Calculated properties

low-density amorphous InGaZnO4 (5.53 g/cm³), O atom (bonded to 1 In and 2 Ga; 3.51 Å from the defect) at interstitial H (charge -1; as a hydroxyl; nearest metals Ga at 2.3 Å, Ga at 2.4 Å, Ga at 3.0 Å, Ga at 3.0 Å and Ga at 3.1 Å); LAK on r2SCAN geometries (remark: such values missed their lab check; a learned potential made the glass; metals trap two of the electrons, and in HSE06 such forms are almost never as stable as charge +1; includes a lasting rearrangement of the glass); electric quadrupole coupling constant C_Q of the O-17 nucleus -3.38 MHz
hexagonal tungsten monocarbide (P-6m2); DFT (PBEsol) (remark: not checked against measurements); specific Sharvin conductance, (0001) plane 0.250 ×10¹⁵ S/m²; specific Sharvin conductance, (10-10) plane 0.304 ×10¹⁵ S/m²; specific Sharvin conductance, (11-20) plane 0.304 ×10¹⁵ S/m²; specific Sharvin conductance, (10-11) plane 0.309 ×10¹⁵ S/m²; ballistic conductance per area, mean over all planes 0.303 ×10¹⁵ S/m²
zinc-blende ZnSe (F-43m), F on Se's site; HSE06 hybrid DFT (remark: this method missed its lab check); highest stable charge q 1 e; minimum stable charge state -1 e
P6₃mc phase of GaN with 2.08% of its nitrogen atoms replaced by silicon (9.2×10²⁰ cm⁻³), periodically repeated neutral dopants, lattice constants fixed at the undoped r2SCAN values, no SOC; r2SCAN meta-GGA (remark: not checked against measurements; the valence band edge is ill-defined); computed centre of gravity of the minority-spin impurity band in the band gap above the top of the valence band 0.88 eV; computed offset from the valence band maximum to the lower edge of the minority-spin in-gap dopant band 0.66 eV; computed in-gap impurity band (IB) upper edge for minority spin (VBM = 0) 1.04 eV; fractional occupancy of the in-gap impurity band in the minority-spin channel 67 %; Si contribution to the minority-spin impurity band in the band gap 22 %; projection of the spin-down (minority) in-gap impurity band onto the atoms adjacent to Si 27 %